Q: What does rev-vdW-DF2 give for the band of the symmetric Si-O stretch of O bonded to two Si (mixed with the symmetric Si-C stretch of CH3 bonded to Si; one mode per cell) at the reacting site after the step O-H* + SiMe3(NMe2) → O-SiMe3* + HNMe2 on Si(100)-(2×1), with one OH and one H on each dimer, and every OH on the same side of the row (1.2 nm² cell) (remark: the product may have lower forms)?
A: The average bond length for the stretching mode is 1.669 Å.

Q: What does HSE06-D3(BJ) give for the band of the Si-O stretch of OH bonded to Hf and Si (mixed with the bend of OH bonded to Si; motion of the slab's own bonds; 2 modes per cell) at the reacting site after the step O-HfCl3* + H2 → O-HfHCl2* + HCl (earlier: HfCl4 binds at O-H and loses Cl as HCl) on OH-terminated α-cristobalite SiO₂(101) with 4.9 single Si-OH groups per nm² (simulation cell of 1.6 nm²) (remark: the product may have lower forms)?
A: The average bond length for the stretching mode is 1.672 Å.

Task: estimate the rev-vdW-DF2 result for the band of the antisymmetric C-H stretch of CH3 bonded to three Ru (2 modes per cell) at the reacting site after the step NMe2* → NMe* + CH3* (earlier: NMe2 is adsorbed alone) on bare (0001)-oriented Ru (simulation cell of 1.0 nm²) (remark: the product may have lower forms).
Answer: average bond length for the stretching mode 1.125 Å

Task: estimate the r2SCAN+rVV10 result for the band of the symmetric N-H stretch of weakly hydrogen-bonded NH2 bonded to Hf and Si (one mode per cell) at the reacting site before the step N-Hf(NH2)(NEtMe)2* + NH3 → N-Hf(NH2)2(NEtMe)* + HNEtMe (earlier: Hf(NEtMe)4 binds at N-H and loses NEtMe as HNEtMe, then NH3 replaces the grafted group's NEtMe with NH2, releasing HNEtMe) on (0001) surface of β-Si₃N₄ bearing 6.0 NH₂ and 6.0 NH per square nanometer (simulation cell of 1.5 nm²).
Answer: average bond length for the stretching mode 1.017 Å, bond-projected interatomic force constant in Cartesian coordinates 40.0 eV/Å² and H···N hydrogen bond distance 2.58 Å

Q: What does r2SCAN+rVV10 give for the band of the antisymmetric Cu-N stretch of N bonded to two C and two Cu (mixed with the skeletal bend at N bonded to two C and two Cu; one mode per cell) at the reacting site after the step SiMe3(NMe2) → SiMe3* + NMe2* on bare (100)-oriented Cu (simulation cell of 1.0 nm²) (remark: the product may have lower forms)?
A: The average bond length for the stretching mode is 1.993 Å, the bond-projected interatomic force constant in Cartesian coordinates is 5.2 eV/Å² and the portion of the band attributable to the stated motion is 45 %.

Task: estimate the rev-vdW-DF2 result for the band of the antisymmetric C-H stretch of CH3 bonded to Al (2 modes per cell) at the reacting site after the step AlMe2(OiPr) → AlMe(OiPr)* + Me* on bare (110)-oriented Mo (simulation cell of 1.1 nm²) (remark: the product may have lower forms).
Answer: average bond length for the stretching mode 1.103 Å

Q: What does DFT (PBEsol) give for the band of the Hf-F stretch of F bonded to Hf and Mo (mixed with the Mo-F stretch of F bonded to Hf and Mo; the 2nd highest in wavenumber of 3 such; one mode per cell) at the reacting site after the step MoF6 → MoF5* + F* on (-111)-oriented monoclinic HfO₂ with a bare surface (simulation cell of 1.3 nm²) (remark: other bonds also changed, which the equation doesn't show; the product may have lower forms)?
A: The average bond length for the stretching mode is 2.107 Å.

Q: What does DFT (PBEsol) give for the band of the Ga-O stretch of OH bonded to Ga and W (mixed with the antisymmetric W-F stretch of F bonded to W; Ga-F stretch of F bonded to Ga and W; one mode per cell) at the reacting site before the step O-WF5* + H2O → O-WF4(OH)* + HF (earlier: WF6 binds at O-H and loses F as HF) on amorphous InGaZnO₄ with 6.9 OH/nm² (simulation cell of 1.2 nm²) (remark: one small patch, and a learned potential made the glass)?
A: The average bond length for the stretching mode is 1.964 Å.

Q: What does r2SCAN+rVV10 give for the band of the antisymmetric Si-C stretch of CH3 bonded to Si (mixed with the rock of CH3 bonded to Si; one mode per cell) at the reacting site after the step S-H* + SiMe3(NMe2) → S-SiMe3* + HNMe2 on zinc-blende ZnS(110) with 1 ML of H₂S (one per surface Zn), one-third dissociated into SH and H (simulation cell of 1.2 nm²) (remark: the product may have lower forms)?
A: The average bond length for the stretching mode is 1.855 Å, the bond-projected interatomic force constant in Cartesian coordinates is 15.3 eV/Å² and the portion of the band attributable to the stated motion is 58 %.

Task: estimate the rev-vdW-DF2 result for the band of the Ru-C stretch of CH bonded to two C and Ru (mixed with the skeletal bend at CH bonded to two C and Ru; the higher in wavenumber of 2 such; one mode per cell) at the reacting site after the step Ru(chd)(CO)3 → Ru(chd)(CO)2* + CO (chd = 1,3-cyclohexadiene) on hydroxylated α-Al₂O₃(0001) surface with 15.3 bridging OH groups per nm² (simulation cell of 1.4 nm²) (remark: the product may have lower forms).
Answer: average bond length for the stretching mode 2.142 Å

Task: estimate the rev-vdW-DF2 result for the band of the symmetric Hf-Cl stretch of Cl bonded to Hf (mixed with the antisymmetric In-O stretch of OH bonded to three In; one mode per cell) at the reacting site after the step O-H* + HfCl4 → O-HfCl3* + HCl on hydroxylated bixbyite In₂O₃(111) slab carrying 3.4 bridge-bonded OH per nm² (simulation cell of 1.8 nm²) (remark: the product may have lower forms).
Answer: average bond length for the stretching mode 2.407 Å

Task: estimate the r2SCAN+rVV10 result for the band of the antisymmetric Si-O stretch of O bonded to two Si (one mode per cell) at the reacting site after the step O-H* + SiMe3(NMe2) → O-SiMe3* + HNMe2 on Si₀.₅Ge₀.₅(100) with every dimer's Si capped by OH and its Ge by H, the OH groups on alternate sides of the row (simulation cell of 1.2 nm²) (remark: one random arrangement of the alloy; the product may have lower forms).
Answer: average bond length for the stretching mode 1.641 Å and bond-projected interatomic force constant in Cartesian coordinates 23.8 eV/Å²